Computed values

DFT-LDA run on LiGa3 (Cmmm), on the lattice of ZnGa3 finished: electronic DOS in a window of about ±0.2 eV centered on the Fermi energy = 0.335 states/eV per atom, mean Fermi velocity ⟨vF⟩ = 11.64 10⁵ m/s
GGA-PBEsol run on Cu2Co3PtAl2 (Pmmm) (remark: doubtful: it relaxed to a cell whose proportions differ from the given one's by over 8%) finished: ΔHf = -0.26 eV/atom
HSE run on θ-aluminium oxide (C2/m) finished: minimum first-shell distance around O = 1.753 Å, maximum distance from O to its first-shell neighbors = 1.999 Å
HSE run on Sc2GeO4 (Fd-3m), at 16 GPa finished: a-axis length = 8.758 Å, mass density = 4.479 g/cc, average nearest-neighbor distance = 2.081 Å, minimum first-shell distance around Sc = 2.077 Å, maximum distance from Sc to its first-shell neighbors = 2.077 Å, ΔV/V0 = -8.871 %
OFR2 run on Y2CoIr2Rh (C2/m) (remark: doubtful: it includes the strain energy of another functional's geometry) finished: ΔHf = -0.68 eV/atom
PET-OMat-S (machine-learned potential) run on BaAgAl3 (I4mm) finished: c44 = 38.70 GPa, Poisson's ratio from the Hill-averaged bulk and shear moduli = 0.266, longitudinal sound velocity vl (polycrystalline) = 4.362 km s⁻¹, transverse elastic wave velocity in the polycrystal = 2.462 km s⁻¹, Debye temperature derived from elastic moduli = 283.3 K
r²SCAN run on YIr2Ge2 (P4/nmm) finished: average volume per atom = 17.7 Å^3/atom
AM05 run on Ta4W5 (C2/m) finished: electronic DOS in a window of about ±0.2 eV centered on the Fermi energy = 0.605 states/eV per atom
GGA-PBEsol run on Ba2PbWO6 (C2/m) (remark: doubtful) finished: hole effective mass (harmonic mean over directions) = 0.435 m_0
HSE run on MoNi4Cu (I422) finished: calculated band gap = 0.00 eV
r²SCAN+D4 run on C4H12Br4CuN2 (C2/c), at 9 GPa finished: average volume per atom = 9.3 Å^3/atom
PET-OMAD-S (machine-learned potential) run on YAgSe2 (C2/m) finished: average volume per atom = 25.0 Å^3/atom